Simulation summary

With r2SCAN+rVV10, we obtain for HfMoSe2Te2 (#156) an enthalpy of formation of -0.71 eV/atom.

With PET-OMat-S (machine-learned potential), we obtain for NiCoCu2In2 (#187) an enthalpy of formation of 0.10 eV/atom.